DFT results

MoNi<sub>8</sub> intermetallic (I4/mmm, tetragonal) | r2SCAN-L (remark: doubtful: it includes the strain energy of another functional's geometry) | formation enthalpy -0.02 eV atom⁻¹
Ga6AsSb5 (R3), neutral Sb vacancy (site 2 of 3), 24-atom cell, from the pure elements | AM05 (remark: doubtful: it includes the strain energy of another functional's geometry) | defect formation enthalpy ΔH<sub>f</sub> 2.41 eV
Hg2SO4 (P2/c), neutral S vacancy, 28-atom cell | B3LYP | calculated energy of the lowest unoccupied state relative to the highest occupied state 2.405 eV
WMo<sub>3</sub>Se<sub>2</sub>Te<sub>6</sub> (Cm, monoclinic), neutral selenium-on-tellurium antisite (site 4 of 6), calculated in a cell of 24 atoms | HSE06 | calculated largest spacing between adjacent energy levels near the Fermi level 0.868 eV | calculated energy of the lowest unoccupied state relative to the highest occupied state 0.868 eV
TaAl intermetallic (I4<sub>1</sub>/amd, tetragonal), (101) facet, d<sub>slab</sub> = 10.7 Å | HSE06 (remark: doubtful: it includes the strain energy of another functional's geometry) | surface formation energy 2.20 J/m²
Mg3In (P63/mmc), neutral Mg vacancy, 24-atom cell, In-rich | OFR2 (remark: doubtful: it includes the strain energy of another functional's geometry) | defect formation enthalpy ΔH<sub>f</sub> 0.46 eV
SnPbSb<sub>2</sub>O<sub>4</sub>Cl<sub>2</sub> (Amm2, orthorhombic) | PBEsol (remark: doubtful: the cell and its end members may not have kept one structure) | ΔE<sub>mix</sub> vs. Cmcm PbSbO<sub>2</sub>Cl and Cmcm SnSbO<sub>2</sub>Cl -0.459 meV/atom
Ba10Bi4O3 (I4/mmm), Si substituting for Bi (9-fold site), 1 in 8 | SevenNet-0 (machine-learned potential) | substitution energy 1.70 eV
Ba<sub>2</sub>Y<sub>4</sub>Se<sub>5</sub>S (C2/m, monoclinic) | PBEsol | formation enthalpy -1.96 eV atom⁻¹
W<sub>2</sub>RuPt intermetallic (I4/mmm, tetragonal), (100) facet, d<sub>slab</sub> = 3.9 Å | BEEF-vdW (remark: doubtful: it includes the strain energy of another functional's geometry) | surface formation energy 3.00 J/m²
SrMgAgZn (R3m), (11-20) surface, 4.7 Å film | WC (remark: doubtful) | E<sub>vac</sub> − E<sub>F</sub> 2.59 eV
Al<sub>7</sub>P<sub>2</sub>AsSb<sub>4</sub> (R3m, rhombohedral), lead dopant on an aluminum site (site 3 of 7), on 1 of 28 sublattice sites | LDA (remark: doubtful: the moment doesn't fit the electron count, so bands are partly filled on this k-mesh) | net spin magnetic moment per cell 0.572 Bohr magnetons | highest spin magnetic moment among all atomic sites 0.172 Bohr magnetons
VRhNiZn (P4mm), (110) surface, 3.8 Å film | HSE06 | E<sub>vac</sub> − E<sub>F</sub> 4.40 eV
Sc<sub>2</sub>PtPdGa<sub>4</sub> intermetallic (Amm2, orthorhombic), (010) facet, d<sub>slab</sub> = 8.4 Å | PET-OMAD-S (machine-learned potential) | surface formation energy 1.49 J/m²
Tl5BiSe4 (C2/m), (010) surface, 4.3 Å film | PBEsol | electron affinity (EA) 2.89 eV
Fe<sub>5</sub>Pd<sub>7</sub> intermetallic (C2/m, monoclinic), (100) facet, d<sub>slab</sub> = 19.8 Å | r²SCAN | E<sub>vac</sub> − E<sub>F</sub> 4.28 eV
ordered Si<sub>0.5</sub>Ge<sub>0.5</sub> (Pmmn, orthorhombic), gallium dopant on a silicon site, on 1 of 16 sublattice sites | HSE06 | calculated largest spacing between adjacent energy levels near the Fermi level 0.596 eV | calculated energy of the lowest unoccupied state relative to the highest occupied state 0.000 eV; vs experiment: Si0.5Ge0.5 (alloy, amorphous): optical gap 1.43 eV (film, hydrogenated a-Si,Ge:H, about 50 at.% Ge, magnetron sputtered, Tauc plot)
CoPd<sub>4</sub>Ni<sub>3</sub> intermetallic (P3m1, trigonal) | EAM (force field) | G<sub>Hill</sub> 53.14 GPa | aggregate Young's modulus Y (VRH) 143.7 GPa | C<sub>11</sub> 244.0 GPa | C<sub>12</sub> 140.5 GPa | C<sub>13</sub> 107.6 GPa | C<sub>33</sub> 255.0 GPa
silver oxide Ag<sub>3</sub>O<sub>4</sub> (P2<sub>1</sub>/c, monoclinic), (010) facet, d<sub>slab</sub> = 4.6 Å | PBEsol | DOS near E<sub>F</sub> (about ±0.2 eV) 0.862 states/eV per atom
CdHgZn2Te4 (Pm) | r²SCAN | mean atomic volume 31.7 Å³/atom
V12GeAs3 (Fm-3) | PET-OMat-S (machine-learned potential) | mean atomic volume 13.3 Å³/atom
BaRhSbO<sub>6</sub> (P312, trigonal), palladium dopant on a rhodium site, on 1 of 6 sublattice sites | Hartree-Fock | net spin magnetic moment per cell 11 Bohr magnetons
Sc<sub>5</sub>SiSe<sub>4</sub> (I4/m, tetragonal), (100) facet, d<sub>slab</sub> = 12.8 Å | r²SCAN | DOS near E<sub>F</sub> (about ±0.2 eV) 0.556 states/eV per atom
hafnium tantalum carbide HfTa<sub>3</sub>C<sub>4</sub> (Cmmm, orthorhombic) | r²SCAN | DOS near E<sub>F</sub> (about ±0.4 eV) 0.276 states/eV per atom